DFT results

HSE06-D3(BJ)//r²SCAN+rVV10 gives the etch step (*N)2(*NH)Si(NH2) + HCl(g) → (*N)2(*NH)SiCl + NH3(g) (HCl replacing NH2) on a-Si3N4 surface at coverages of 4.3 nm⁻² for NH2 and 4.3 nm⁻² for NH (initial d(Si-N) = 1.71, 1.71, 1.81, 1.85 Å at the reacting Si, 1.71 Å bond broken, cell area 1.16 nm²) (remark: one patch of a glass that a learned potential made; one site of one small amorphous model; the surface is metastable, as it has a lower form) a calculated HOMO–LUMO gap of the thin slab before the step, including surface states of 4.34 eV, a vacuum-referenced highest occupied eigenvalue of the slab prior to the step of -5.17 eV and an E_LUMO − E_vac of the slab before reaction of -0.83 eV.

r2SCAN gives an O–H defect pair (O_{i}–H_{i}) in bixbyite indium oxide (charge -1, C3 symmetry, local vibrational mode: the 3rd highest of 5, 2-fold degenerate) (remark: its lab check passed, but had no case like this) a Δω_harm (¹⁶O → ¹⁸O at the defect O) of -4.7 cm⁻¹.

HSE06 on r²SCAN geometries predicts that an O atom (neighbours Ga at 1.90 Å (which has 4 O), Ga at 1.92 Å (4 O), In at 2.17 Å (3 O); 3.79 Å from the defect) at an O vacancy holding one H (charge 0; as H on metal; the missing O was bonded to 2 In and 1 Zn; nearest metals In at 1.8 Å, Zn at 2.0 Å, In at 2.2 Å, In at 3.5 Å and Ga at 3.5 Å) in amorphous mixed oxide of indium, gallium and zinc in the atomic proportions 4:2:3 (remark: a learned potential made the glass; it may ionize in a larger cell; this form is never the stable one in HSE06) has a local s spin magnetization inside the PAW sphere of 0.004 electrons and a np↑ − np↓ within the atomic PAW sphere of 0.039 electrons.

r²SCAN+rVV10 predicts that the reaction Mo(cht)(CO)3 → Mo(cht)(CO)2* + CO (Mo(cht)(CO)3 = tricarbonyl(cycloheptatriene)molybdenum) on O-terminated TiN(111) with 1 ML O on the sites of the next N layer and H on 1/3 of the O atoms (surface cell area 0.93 nm²) has a Mo-O distance of the bond formed in the reaction, in the product geometry of 2.33 Å.